Computed values

B3LYP gives Ga2SSe2 (I41md, tetragonal) a calculated band gap of 3.1 eV.